{"compound": "aqueous [Fe(OH)3(H2O)3] complex", "system": "distorted octahedral, sextet", "method": "ωB97M-V/SMD//B3LYP-D4 with no outer waters", "Wiberg index for the iron–hydroxide bond": 0.49, "Wiberg bond index between iron and the aqua ligand": 0.13}